Compound; Symmetry; System; Theory; Remark; E_surf [J m-2]
trigonal Al2C2Nb3Zr; P3m1, #156; (11-20) surface, 4.7 Å film; PET-OMAD-S (machine-learned potential); -; 2.52
rhombohedral AgOSeY; R-3m, #166; (11-20) surface, 5.9 Å film; DFT-PBEsol; doubtful: the cells may differ in a second way, such as a distortion that only some of them made, so their differences needn't come from the stated change; 0.70
hexagonal Al3Ca3NiSi2; P-62m, #189; (10-10) surface, 5.9 Å film; DFT-r2SCAN; -; 1.24
B3PAsSb; Cm; (010) surface, 3.4 Å film; PBEsol+D3(BJ); doubtful: it includes the strain energy of another functional's geometry; 1.56
stannite-type Cu2GeHgTe4; -; (100) surface, 15.3 Å film; DFT-PBEsol; -; 0.51
monoclinic AuPd4Sn; C2/m, #12; (100) surface, 4.2 Å film; DFT-HSE06; doubtful: it includes the strain energy of another functional's geometry; 1.36
rhombohedral MgN2Ti; R-3m, #166; (11-20) surface, 13.5 Å film; DFT (LDA); doubtful: it includes the strain energy of another functional's geometry; 2.69
Sc2TiNbGe2; P-4m2; (001) surface, 22.0 Å film; DFT-HSE06; doubtful: it includes the strain energy of another functional's geometry; 1.02